We ran PBEsol on IrMn₄Pt₃Sn₄ (P4̄3m) and found that its MnPtSn–MnIrSn mixing energy (F4̄3m endmembers as reference) is 1.112 meV/atom, its Poisson's ratio (Hill) is 0.389, its polycrystalline longitudinal elastic wave velocity vl is 3.910 km s⁻¹, its shear sound speed (polycrystalline) is 1.665 km s⁻¹ and its θD^el is 210.1 K.